{"formula": "Zr4Ta2C5", "sg": "C2/m", "case": "(110) surface, 9.3 Å film", "xc": "MS0", "density of states within about 0.2 eV of the Fermi level [states/eV per atom]": 0.481}
{"formula": "In2Po5", "sg": "C2/m", "case": "nanosheet, thickness of 2 layers", "xc": "TASK", "electron affinity [eV]": 3.39}
{"formula": "CaPbGeO4", "sg": "Fdd2", "xc": "BEEF-vdW", "remark": "doubtful", "electron effective mass [m_e]": 1.11}
{"formula": "CuIrS2", "case": "film, in (11-20) orientation,, thickness ≈ 14 Å, indices referred to the ordered cell, Ti substituted for the outermost Ir", "xc": "DFT-PBEsol", "mean distance to the nearest neighbour [Å]": 2.183, "height between the outermost atoms [Å]": 12.48, "distance from a replaced site to the nearest atom of the rest of the film [Å]": 2.256}
{"formula": "Fe7NiB4", "sg": "Amm2", "case": "neutral boron vacancy, 36-atom supercell", "xc": "DFT-PBEsol", "density of states within about 0.4 eV of the Fermi level [states/eV per atom]": 0.855, "spin polarisation near the Fermi level [%]": -4.68, "net spin moment of the cell [μB]": 35.39, "largest spin moment on one atom [μB]": 2.144}
{"formula": "ScIn2AlN4", "sg": "I-4", "case": "(100) surface, 7.2 Å film", "xc": "PET-OMat-S (machine-learned potential)", "surface energy [J/m2]": 2.51}
{"formula": "Hf5Rh4Cu", "sg": "P4/mmm", "case": "(110) surface, 9.2 Å thin film", "xc": "DFT-r2SCAN", "work function [eV]": 3.98}
{"formula": "TiPdNiSn", "sg": "F-43m", "case": "(110) surface, 11.0 Å thin film", "xc": "r2SCAN+rVV10", "surface energy [J/m2]": 1.70}
{"formula": "zinc-blende AlSb", "case": "aluminum-site molybdenum, 1 in every 16 substituted", "xc": "SCAN0", "net spin moment of the cell [μB]": 1, "largest spin moment on one atom [μB]": 1.086}
{"formula": "MnPt2Sn4", "sg": "R-3m", "xc": "PET-OMat-S (machine-learned potential)", "bulk modulus [GPa]": 79}
{"formula": "YSc3In2N6", "sg": "P3m1", "case": "S substituting for N (site 1 of 6), 1 in 24", "xc": "SevenNet-0 (machine-learned potential)", "substitution energy [eV]": 0.98}
{"formula": "PbZnSeTe", "sg": "P3m1", "case": "nanosheet, thickness of 3 layers", "xc": "HSE06+D3", "computed band gap [eV]": 0.99}
{"formula": "Ba2MgAu6Si", "sg": "R-3m", "xc": "DFT-r2SCAN", "lattice constant a [Å]": 6.794, "lattice constant c [Å]": 18.36, "density [g/cm³]": 10.24, "mean distance to the nearest neighbour [Å]": 2.704, "shortest distance between two atoms [Å]": 2.465}
{"formula": "Nb2RhAl3", "sg": "P6_3/mmc", "case": "(10-10) surface, 9.0 Å thin film", "xc": "DFT-r2SCAN", "density of states within about 0.2 eV of the Fermi level [states/eV per atom]": 0.470}
{"formula": "CaIrGaAl", "sg": "C2/m", "case": "(001) surface, 21.3 Å thin film", "xc": "vdW-DF-cx", "density of states within about 0.2 eV of the Fermi level [states/eV per atom]": 0.548}
{"formula": "Sc2AgGa", "sg": "P4/mmm", "xc": "DFT-PBEsol", "formation energy [eV/atom]": -0.49}